According to r2SCAN, F3 In1 in Imma, no. 74 has a density of 4.43 g/cm³, an energy above competing phases of 8 meV/atom and a cohesive energy of 4.06 eV/atom. Experimentally, F3 In1 (R-3c) has a cohesive energy of 4.31 eV per atom (heats of formation). Experimentally, F3 In1 (hexagonal, R-3c) has a density of 4.39 g/cm³ (298 K).
According to HSE06 with spin-orbit coupling, Nb3 S6 Sb1 in Cm, no. 8 has a band gap with spin-orbit coupling in HSE06 of 0.44 eV, a spin splitting at the valence edge in HSE06 of 4 meV, a spin splitting at the conduction edge in HSE06 of 156 meV, a valley splitting of the valence edge in HSE06 of 0.000 meV and an excess of the least direct gap over the band gap with spin-orbit coupling in HSE06 of 0.20 eV.
At the r2SCAN+rVV10 level, Ba1 Br6 Sc1 Tl1 in P2₁, no. 4 shows a magnetic moment of 0.00 μB/atom.
According to r2SCAN+rVV10, Ag2 Ba1 Se2 in P3̄m1, no. 164 (remark: without LO-TO splitting) has a highest zone-center phonon of 165 cm-1.
According to r2SCAN, P2 Ta1 Ti1 Zr2 in P4̄m2, no. 115 has a magnetic moment of 0.00 μB/atom.
According to r2SCAN, Ca1 Na1 P1 in P4/nmm, no. 129 has a density of 2.27 g/cm³ and a cohesive energy of 3.14 eV/atom.
At the r2SCAN level, Au1 Cl1 in Cmme, no. 67 (temperature: 300, carriers: holes, doping: 19) shows a mobility of holes at 300 K by AMSET along the second-best axis of 33 cm²/(V s), a share of polar phonons in the pure crystal's scattering of holes at 300 K of 80 %, a rate at which polar phonons scatter holes in the pure crystal at 300 K of 42.6 per ps, a holes' deformation potential of 2.2 eV and an electronic permittivity, as AMSET was given it of 5.1.
At the r2SCAN+rVV10 level, K1 P1 Sr1 in P6₃/mmc, no. 194 shows a density of 3.16 g/cm³ and a cohesive energy of 3.04 eV/atom.
At the r2SCAN level, Bi1 Na1 O6 Te1 in P312, no. 149 shows a magnetic moment of 0.00 μB/atom.
At the linear response in PBEsol level, Hg1 Pb2 in I4/mmm, no. 139 shows an electron-phonon coupling λ of 1.05.
At the optB86b-vdW level, In2 O5 Ti1 in C2, no. 5 shows a magnetic moment of 0.00 μB/atom.
According to HSE06, Mg1 O4 Se1 in Cmcm, no. 63 has a computed band gap of 5.36 eV.